Computed values

Ca2OSe (space group Pmmn) | r2SCAN meta-GGA | mean atomic volume: 20.5 Å³ per atom
Bi2CuO10SbTe2 (space group P-1) | r2SCAN meta-GGA | net magnetization: 0.00 μB per atom
GaN4Zr4 (space group R3m), neutral vacancy on the Ga sublattice (VGa) | r2SCAN meta-GGA | change in net spin moment caused by a single vacancy: 0.66 μB
dimolybdenum phosphide (space group Pnma), (101) surface | r2SCAN meta-GGA | surface energy γ: 1.93 J m-2
Sb2Sn3Te3 (space group R3m) | HSE06 hybrid DFT (remark: without spin-orbit coupling) | calculated E_gap: 0.20 eV
KO12Pb3SnV3 (space group P-3), (0001) surface | r2SCAN meta-GGA | valence band maximum below the vacuum level: 5.65 eV
zirconium monosilicide (space group I4_1/amd) | r2SCAN meta-GGA | mean E_vac for a set of vacancies: 2.26 eV
Ga39Mg2Nb11O4 (space group Cmmm) | r2SCAN meta-GGA | mean atomic volume: 15.4 Å³ per atom
scandium aluminate (space group R3c) | HSE06, of the electrons alone, at long wavelengths | birefringence Δn: 0.045 | refr. index: 1.919
Gd2MgSiO6 (space group P21/c) | r2SCAN meta-GGA | site magnetic moment (max.): 6.86 μB | saturation magnetization: 0.00 T | ferromagnetic stabilization energy relative to the lowest competing magnetic order: -2 meV per magnetic atom
pyrochlore calcium pyroantimonate | HSE06 hybrid DFT | electronic dielectric constant: 3.59 | frequency of the lowest-lying optic mode at the zone centre: 139 cm⁻¹ | maximum zone-center phonon frequency with LO-TO splitting: 827 cm⁻¹
Cs3Ga13As10 (space group P42/mmc) | r2SCAN meta-GGA | calculated direct gap E_g^dir: 0.85 eV
B3FeReW2 (space group Cmcm), (114) surface | r2SCAN meta-GGA | work function: 4.80 eV
BeHgSi2As4 (space group I-4) | HSE06 hybrid DFT | net magnetization: 0.00 μB per atom
B6Mn7Si2 (space group Pmmn) | r2SCAN meta-GGA (remark: the magnetic order is undecided) | net magnetization: 0.61 μB per atom
chalcopyrite BCuTe2 | HSE06+D3 | mean atomic volume: 20.7 Å³ per atom
CuO3Ta (space group R-3c) | r2SCAN+U+rVV10 | ρ: 8.85 g/cc | formation energy with respect to competing phases: 33 meV per atom
gallium vanadate (space group Cmcm) | r2SCAN meta-GGA | calculated E_gap: 3.56 eV
TiO(NO3)2 (space group C2/c), (110) surface | r2SCAN+U+rVV10 | surface energy γ: 0.13 J m-2
BiLa4NOSn (space group Pmn2_1) | r2SCAN meta-GGA | incompressibility: 34 GPa
BaBi12Ir4 (space group Im-3) | r2SCAN+rVV10 | shear modulus G: 40 GPa | Young modulus: 104 GPa
PdPtTe3 (space group P2_1/m) | r2SCAN+rVV10 | incompressibility: 72 GPa
MgZnO2 (space group Fd-3m) | r2SCAN meta-GGA | ρ: 5.31 g/cc | formation energy with respect to competing phases: 50 meV per atom | E_coh per atom: 4.47 eV atom⁻¹
La3N8Ta3 (space group P2_1/c), (11-1) surface | r2SCAN meta-GGA | surface energy γ: 1.30 J m-2